Relaxed structures from a DFT study of the reaction NH3(g) + CH3* → NH2* + CH4(g) (exchange with a surface group; the molecule's H atom bonds to the surface group's C atom, and the rest of the molecule stays on the surface) at a surface Ga atom on otherwise clean GaN(10-10), strained by −1.5% in its plane

They can include metastable forms and reference structures, such as a clean host or a free molecule. Learned potentials proposed many of the starting structures, and made any amorphous part.

A slab (CGa48H23N49), relaxed in r2SCAN+rVV10 with the first 48 atoms held:
121
Lattice="12.517 0 0 0 10.193 0 0 0 25" pbc="T T F"
H 0 4.592 6
H 3.129 4.592 6
H 6.258 4.592 6
H 9.388 4.592 6
H 0 9.689 6
H 3.129 9.689 6
H 6.258 9.689 6
H 9.388 9.689 6
H 0 2.244 6.53
H 3.129 2.244 6.53
H 6.258 2.244 6.53
H 9.388 2.244 6.53
H 0 7.341 6.53
H 3.129 7.341 6.53
H 6.258 7.341 6.53
H 9.388 7.341 6.53
Ga 0 0 7.487
Ga 3.129 0 7.487
Ga 6.258 0 7.487
Ga 9.388 0 7.487
N 0 1.92 7.487
N 3.129 1.92 7.487
N 6.258 1.92 7.487
N 9.388 1.92 7.487
Ga 0 5.096 7.487
Ga 3.129 5.096 7.487
Ga 6.258 5.096 7.487
Ga 9.388 5.096 7.487
N 0 7.016 7.487
N 3.129 7.016 7.487
N 6.258 7.016 7.487
N 9.388 7.016 7.487
Ga 1.565 2.548 8.414
Ga 4.694 2.548 8.414
Ga 7.823 2.548 8.414
Ga 10.952 2.548 8.414
N 1.565 4.468 8.414
N 4.694 4.468 8.414
N 7.823 4.468 8.414
N 10.952 4.468 8.414
Ga 1.565 7.645 8.414
Ga 4.694 7.645 8.414
Ga 7.823 7.645 8.414
Ga 10.952 7.645 8.414
N 1.565 9.565 8.414
N 4.694 9.565 8.414
N 7.823 9.565 8.414
N 10.952 9.565 8.414
N 1.575 1.906 10.234
N 4.704 1.901 10.228
N 7.811 1.907 10.235
N 10.944 1.905 10.236
N 1.564 6.991 10.231
N 4.693 6.996 10.23
N 7.823 6.989 10.228
N 10.954 6.992 10.231
Ga 1.562 5.045 10.26
Ga 7.825 5.041 10.26
Ga 10.949 5.045 10.268
Ga 4.697 5.051 10.251
Ga 1.564 10.157 10.262
Ga 4.695 10.157 10.26
Ga 7.823 10.162 10.256
Ga 10.952 10.155 10.262
Ga 0.002 2.537 11.139
Ga -0.001 7.636 11.143
Ga 3.126 7.646 11.133
Ga 6.262 7.64 11.132
Ga 9.388 7.629 11.14
Ga 3.158 2.521 11.175
Ga 6.249 2.522 11.212
Ga 9.366 2.538 11.17
N 0.003 4.46 11.219
N 3.139 4.452 11.201
N 6.249 4.453 11.202
N 9.384 4.462 11.218
N 3.129 9.56 11.209
N 6.264 9.557 11.207
N 9.384 9.55 11.207
N 12.515 9.556 11.214
N 0.005 1.884 13.024
N 3.158 1.908 13.03
N 9.371 1.892 13.03
N 0 6.979 13.031
N 3.126 6.969 13.019
N 6.26 6.963 13.014
N 9.389 6.974 13.025
N 6.245 1.919 13.052
Ga 3.096 5.041 13.06
Ga 6.316 5.023 13.064
Ga 9.364 5.035 13.146
Ga 12.514 5.05 13.144
Ga -0.001 10.153 13.136
Ga 3.127 10.178 13.128
Ga 6.259 10.188 13.103
Ga 9.392 10.16 13.103
Ga 1.583 2.674 13.694
Ga 10.945 2.679 13.682
Ga 1.568 7.786 13.7
Ga 4.697 7.792 13.653
Ga 7.82 7.766 13.696
Ga 10.949 7.782 13.703
Ga 7.81 2.622 13.93
N 4.696 4.441 13.927
N 1.576 4.464 13.994
N 7.81 4.47 14.02
N 10.948 4.46 13.995
N 1.568 9.566 13.991
N 4.701 9.559 13.961
N 7.821 9.554 13.995
N 10.944 9.567 13.996
Ga 4.697 2.481 14.096
H 4.695 4.788 14.885
H 7.871 0.605 15.361
N 7.863 1.602 15.69
C 4.59 2.017 16.007
H 4.936 0.998 16.188
H 7.037 1.757 16.259
H 8.683 1.786 16.258
H 3.546 2.056 16.33
H 5.137 2.726 16.638

A slab (CGa48H23N49), relaxed in r2SCAN+rVV10 with the first 48 atoms held:
121
Lattice="12.517 0 0 0 10.193 0 0 0 25" pbc="T T F"
H 0 4.592 6
H 3.129 4.592 6
H 6.258 4.592 6
H 9.388 4.592 6
H 0 9.689 6
H 3.129 9.689 6
H 6.258 9.689 6
H 9.388 9.689 6
H 0 2.244 6.53
H 3.129 2.244 6.53
H 6.258 2.244 6.53
H 9.388 2.244 6.53
H 0 7.341 6.53
H 3.129 7.341 6.53
H 6.258 7.341 6.53
H 9.388 7.341 6.53
Ga 0 0 7.487
Ga 3.129 0 7.487
Ga 6.258 0 7.487
Ga 9.388 0 7.487
N 0 1.92 7.487
N 3.129 1.92 7.487
N 6.258 1.92 7.487
N 9.388 1.92 7.487
Ga 0 5.096 7.487
Ga 3.129 5.096 7.487
Ga 6.258 5.096 7.487
Ga 9.388 5.096 7.487
N 0 7.016 7.487
N 3.129 7.016 7.487
N 6.258 7.016 7.487
N 9.388 7.016 7.487
Ga 1.565 2.548 8.414
Ga 4.694 2.548 8.414
Ga 7.823 2.548 8.414
Ga 10.952 2.548 8.414
N 1.565 4.468 8.414
N 4.694 4.468 8.414
N 7.823 4.468 8.414
N 10.952 4.468 8.414
Ga 1.565 7.645 8.414
Ga 4.694 7.645 8.414
Ga 7.823 7.645 8.414
Ga 10.952 7.645 8.414
N 1.565 9.565 8.414
N 4.694 9.565 8.414
N 7.823 9.565 8.414
N 10.952 9.565 8.414
N 1.574 1.905 10.235
N 4.694 1.896 10.223
N 7.814 1.905 10.235
N 10.952 1.902 10.234
Ga 4.694 5.057 10.249
N 1.571 6.994 10.233
N 4.694 6.995 10.23
N 7.817 6.994 10.233
N 10.952 6.993 10.23
Ga 10.952 5.048 10.269
Ga 1.563 5.05 10.259
Ga 7.824 5.05 10.259
Ga 4.694 10.148 10.26
Ga 10.952 10.149 10.265
Ga 1.566 10.154 10.261
Ga 7.822 10.154 10.261
Ga 0.007 2.537 11.145
Ga 9.381 2.537 11.145
Ga 0.002 7.636 11.138
Ga 9.386 7.636 11.138
Ga 3.153 2.52 11.179
Ga 6.235 2.52 11.178
N 0.004 4.46 11.222
N 3.139 4.451 11.201
N 6.249 4.451 11.201
N 9.384 4.46 11.222
Ga 3.139 7.643 11.156
Ga 6.248 7.643 11.156
N 0.001 9.557 11.214
N 3.127 9.559 11.203
N 6.261 9.558 11.203
N 9.387 9.557 11.214
N 0.003 1.888 13.033
N 3.156 1.904 13.03
N 6.232 1.904 13.029
N 9.385 1.888 13.033
N 3.136 6.971 13.023
N 6.252 6.971 13.023
N 9.389 6.977 13.024
N 12.515 6.977 13.024
Ga 3.092 5.048 13.055
Ga 6.295 5.048 13.055
Ga 0.003 5.051 13.146
Ga 9.384 5.051 13.146
Ga 0.005 10.153 13.136
Ga 3.146 10.164 13.119
Ga 6.241 10.164 13.118
Ga 9.383 10.153 13.136
Ga 1.588 2.671 13.7
Ga 7.8 2.672 13.7
Ga 10.952 2.684 13.709
Ga 1.571 7.786 13.677
Ga 7.817 7.786 13.677
Ga 10.952 7.785 13.7
Ga 4.694 7.738 13.835
N 4.694 4.423 13.919
N 1.58 4.464 14.007
N 7.807 4.465 14.008
N 10.952 4.467 14.005
N 1.575 9.564 13.987
N 4.694 9.56 13.964
N 7.812 9.564 13.987
N 10.952 9.567 13.992
Ga 4.694 2.458 14.102
H 4.693 4.745 14.884
N 4.699 7.195 15.864
C 4.702 1.962 16.002
H 5.559 1.318 16.212
H 3.804 1.388 16.243
H 3.873 6.703 16.192
H 5.518 6.684 16.184
H 4.711 8.121 16.289
H 4.747 2.833 16.661

A slab (Ga48H19N49), relaxed in r2SCAN+rVV10 with the first 48 atoms held:
116
Lattice="12.517 0 0 0 10.193 0 0 0 25" pbc="T T F"
H 0 4.592 6
H 3.129 4.592 6
H 6.258 4.592 6
H 9.388 4.592 6
H 0 9.689 6
H 3.129 9.689 6
H 6.258 9.689 6
H 9.388 9.689 6
H 0 2.244 6.53
H 3.129 2.244 6.53
H 6.258 2.244 6.53
H 9.388 2.244 6.53
H 0 7.341 6.53
H 3.129 7.341 6.53
H 6.258 7.341 6.53
H 9.388 7.341 6.53
Ga 0 0 7.487
Ga 3.129 0 7.487
Ga 6.258 0 7.487
Ga 9.388 0 7.487
N 0 1.92 7.487
N 3.129 1.92 7.487
N 6.258 1.92 7.487
N 9.388 1.92 7.487
Ga 0 5.096 7.487
Ga 3.129 5.096 7.487
Ga 6.258 5.096 7.487
Ga 9.388 5.096 7.487
N 0 7.016 7.487
N 3.129 7.016 7.487
N 6.258 7.016 7.487
N 9.388 7.016 7.487
Ga 1.565 2.548 8.414
Ga 4.694 2.548 8.414
Ga 7.823 2.548 8.414
Ga 10.952 2.548 8.414
N 1.565 4.468 8.414
N 4.694 4.468 8.414
N 7.823 4.468 8.414
N 10.952 4.468 8.414
Ga 1.565 7.645 8.414
Ga 4.694 7.645 8.414
Ga 7.823 7.645 8.414
Ga 10.952 7.645 8.414
N 1.565 9.565 8.414
N 4.694 9.565 8.414
N 7.823 9.565 8.414
N 10.952 9.565 8.414
N 1.573 1.907 10.237
N 4.693 1.898 10.222
N 7.818 1.904 10.231
N 10.95 1.902 10.238
Ga 4.693 5.055 10.25
N 1.564 6.991 10.232
N 4.692 6.997 10.231
N 7.824 6.991 10.231
N 10.952 6.993 10.233
Ga 1.562 5.045 10.262
Ga 7.826 5.046 10.261
Ga 10.952 5.047 10.269
Ga 10.952 10.15 10.265
Ga 1.564 10.156 10.262
Ga 4.694 10.152 10.26
Ga 7.825 10.155 10.262
Ga -0.001 7.636 11.146
Ga 3.126 7.646 11.137
Ga 6.262 7.643 11.136
Ga 9.388 7.637 11.147
Ga 0.003 2.537 11.15
Ga 3.152 2.523 11.179
Ga 6.242 2.523 11.168
Ga 9.378 2.535 11.159
N 0.003 4.459 11.22
N 3.14 4.453 11.207
N 6.247 4.454 11.201
N 9.385 4.458 11.219
N 0.001 9.556 11.212
N 3.128 9.56 11.21
N 6.26 9.556 11.205
N 9.387 9.557 11.213
N 0 1.885 13.036
N 3.159 1.909 13.035
N 6.236 1.904 13.001
N 9.374 1.886 13.048
N 0.003 6.975 13.031
N 3.129 6.969 13.024
N 6.257 6.965 13.021
N 9.386 6.972 13.03
Ga 0 5.048 13.146
Ga 3.093 5.043 13.069
Ga 6.296 5.038 13.064
Ga 9.382 5.043 13.145
Ga -0.001 10.151 13.135
Ga 3.127 10.177 13.128
Ga 6.266 10.178 13.121
Ga 9.386 10.152 13.138
Ga 1.583 2.668 13.711
Ga 7.784 2.659 13.748
Ga 10.947 2.678 13.719
Ga 1.567 7.785 13.706
Ga 4.696 7.798 13.665
Ga 7.82 7.778 13.704
Ga 10.951 7.776 13.711
N 4.692 4.436 13.943
N 1.576 4.46 13.998
N 7.809 4.46 13.995
N 10.952 4.463 13.998
N 1.569 9.566 13.985
N 4.697 9.566 13.966
N 7.818 9.558 13.981
N 10.952 9.559 13.987
Ga 4.714 2.489 14.066
H 4.709 4.774 14.904
N 5.05 1.989 15.812
H 4.918 0.995 15.968
H 4.584 2.496 16.553
